Simulation summary

Sc$_2$O$_2$(SO$_3$) in P2$_1$/c, (100) surface by r2SCAN meta-GGA → surface energy σ 0.61 J m-2
Mg2CdZnSe4 in Pmn21, (010) surface by r2SCAN meta-GGA → ionization energy 6.42 eV
BiSc$_2$O$_2$ in I4/mmm by r²SCAN+rVV10 → B$_0$ 89 GPa
Bi$_{16}$TiSn$_{15}$O$_{56}$ in P$\bar{1}$ by r2SCAN meta-GGA → ΔH$_f$ -1.67 eV atom⁻¹
Zr$_8$TaV$_{15}$O$_{56}$ in R3 by r2SCAN meta-GGA → density ρ 3.00 g cm⁻³, decomposition energy (negative if stable) 12 meV atom⁻¹, E$_{coh}$ 6.44 eV atom⁻¹
AgSb in Pmma by r²SCAN+rVV10 → V/N 22.4 Å³/atom
(21$\bar{3}$1)-oriented Ca$_2$RhZn$_3$ surface in R$\bar{3}$m by r2SCAN meta-GGA → surface energy σ 0.88 J m-2
Cr$_3$Rh$_7$ in C2/m by r2SCAN meta-GGA → max. atomic moment 2.72 Bohr magnetons, min(E$_{non}$-FM) − E$_{FM}$ -134 meV per magnetic atom
beta-CdP$_2$ by r²SCAN+rVV10 → shear modulus 29 GPa, Young's modulus E 77 GPa
(10$\bar{1}$)-oriented Li$_4$CrTiO$_6$ surface in C2 by r2SCAN meta-GGA → E$_{ad}$ (intact CH$_4$, r2SCAN) -0.09 eV
Y2C electride in R-3m by r2SCAN meta-GGA → density ρ 4.53 g cm⁻³, E$_{coh}$ 5.70 eV atom⁻¹, total density of states (TDOS) at E$_F$ 0.412 per eV per atom
Sr$_2$NiIrO$_6$ in I4/m, neutral oxygen vacancy by r2SCAN meta-GGA → change in total supercell magnetisation on introducing a vacancy 0.56 Bohr magnetons